[HSE06 hybrid DFT] BaRh₂In intermetallic, (101̄0) slab, ≈12-Å-thick layer with the outermost Rh substituted by Cu, indices in the ordered crystal's lattice basis: work function φ = 3.23 eV
[r2SCAN meta-GGA] TaPd3 (P63/mmc), (0001) surface, 11.5 Å film: work function φ = 4.76 eV
[r2SCAN+SOC] Sr₂Pt₂InSn₃ intermetallic (Cm), (010) face, 11.1 Å thin film: work function φ = 3.86 eV
[r2SCAN meta-GGA] palladium tin germanide Pd₇SnGe₂ (I4/mmm), (100) face, 6.0 Å thin film: work function φ = 4.56 eV